Calculations on NbGeAs (P4/nmm, no. 129) with r2SCAN+rVV10 yield a shear modulus of elasticity of 95 GPa and a Young's modulus of elasticity of 235 GPa. With r²SCAN, we obtain for Bi3TiF13 (Cmcm, no. 63) a shear modulus of elasticity of 18 GPa and a Young's modulus of elasticity of 46 GPa. With r2SCAN+U, we obtain for PbVO4 (Pnnm) a shear modulus of elasticity of 29 GPa and a Young's modulus of elasticity of 75 GPa. Calculations on Al2Si4O10(O2) (P-1, no. 2) with r2SCAN+rVV10 yield a shear modulus of elasticity of 40 GPa and a Young's modulus of elasticity of 98 GPa. With r2SCAN+rVV10, we obtain for In7GeCAs7S32 (P1) a shear modulus of elasticity of 13 GPa and a Young's modulus of elasticity of 33 GPa. Calculations on CsCaSb (P4/nmm) with r2SCAN+rVV10 yield a shear modulus of elasticity of 9 GPa and a Young's modulus of elasticity of 24 GPa. With r2SCAN+U, we obtain for Ba2LaFe2O6F (P4/nmm, no. 129) a shear modulus of elasticity of 58 GPa and a Young's modulus of elasticity of 151 GPa. With r²SCAN, we obtain for Y3Cu2Al9 (Immm) a shear modulus of elasticity of 65 GPa and a Young's modulus of elasticity of 157 GPa. With r2SCAN+rVV10, we obtain for AsTeS2 (P1) a shear modulus of elasticity of 5 GPa and a Young's modulus of elasticity of 13 GPa. With r2SCAN+rVV10, we obtain for WSb2O8 (Cmcm, no. 63) a shear modulus of elasticity of 77 GPa and a Young's modulus of elasticity of 199 GPa. With r²SCAN, we obtain for LaB3N (I4/mmm, no. 139) a shear modulus of elasticity of 81 GPa and a Young's modulus of elasticity of 205 GPa. With r²SCAN, we obtain for Ba3Ge4Se (Pnma, no. 62) a shear modulus of elasticity of 16 GPa and a Young's modulus of elasticity of 41 GPa. With r²SCAN, we obtain for Ca2(Se2O5)(SeO3) (P-1, no. 2) a shear modulus of elasticity of 23 GPa and a Young's modulus of elasticity of 59 GPa. With r²SCAN, we obtain for Mg3Zn2O5 (C2/m, no. 12) a shear modulus of elasticity of 106 GPa and a Young's modulus of elasticity of 265 GPa. With r²SCAN, we obtain for VNiRh (Imm2, no. 44) a shear modulus of elasticity of 77 GPa and a Young's modulus of elasticity of 209 GPa. Calculations on Sc4TiTaC5 (C2, no. 5) with r²SCAN yield a shear modulus of elasticity of 123 GPa and a Young's modulus of elasticity of 293 GPa. Calculations on MgIn2Te4 (magnesium indium telluride) (P-42m, no. 111) with PBEsol yield a shear modulus of elasticity of 14 GPa and a Young's modulus of elasticity of 35 GPa. Calculations on Ir4Si3As2Te3 (C2, no. 5) with r2SCAN+rVV10 yield a shear modulus of elasticity of 98 GPa and a Young's modulus of elasticity of 242 GPa. With r2SCAN+rVV10, we obtain for Bi2O2(SO3) (P1) a shear modulus of elasticity of 36 GPa and a Young's modulus of elasticity of 89 GPa. Calculations on MoGeSi (P4/nmm, no. 129) with r²SCAN yield a shear modulus of elasticity of 141 GPa and a Young's modulus of elasticity of 337 GPa. With r2SCAN+rVV10, we obtain for NaTaTe2 (P63/mmc, no. 194) a shear modulus of elasticity of 35 GPa and a Young's modulus of elasticity of 87 GPa. Calculations on HgWSe2 (P63/mmc) with r2SCAN+rVV10 yield a shear modulus of elasticity of 21 GPa and a Young's modulus of elasticity of 54 GPa. Calculations on Lu2Sc3O7 (C2/m, no. 12) with PBEsol yield a shear modulus of elasticity of 103 GPa and a Young's modulus of elasticity of 263 GPa. With r²SCAN, we obtain for Y2Bi12ScIrO24 (R-3, no. 148) a shear modulus of elasticity of 31 GPa and a Young's modulus of elasticity of 82 GPa. Calculations on Ti13Si3B20 (P-6m2, no. 187) with r²SCAN yield a shear modulus of elasticity of 211 GPa and a Young's modulus of elasticity of 482 GPa. Calculations on Sr2B2N3I (P21) with r2SCAN+rVV10 yield a shear modulus of elasticity of 20 GPa and a Young's modulus of elasticity of 48 GPa. Calculations on CsLaTe2 (R-3m, no. 166) with r2SCAN+rVV10 yield a shear modulus of elasticity of 15 GPa and a Young's modulus of elasticity of 39 GPa. With r²SCAN, we obtain for Ba3Bi2O8 (R-3m, no. 166) a shear modulus of elasticity of 21 GPa and a Young's modulus of elasticity of 56 GPa. Calculations on Ca2MgAgCd2As4 (C2/m, no. 12) with r²SCAN yield a shear modulus of elasticity of 28 GPa and a Young's modulus of elasticity of 72 GPa. With r2SCAN+rVV10, we obtain for Hf2Ge8TaMoF32 (P-1, no. 2) a shear modulus of elasticity of 12 GPa and a Young's modulus of elasticity of 31 GPa. With r²SCAN, we obtain for HfAl4C4 (P63mc) a shear modulus of elasticity of 142 GPa and a Young's modulus of elasticity of 340 GPa. Calculations on chalcopyrite zinc tin nitride with r²SCAN yield a shear modulus of elasticity of 69 GPa and a Young's modulus of elasticity of 179 GPa.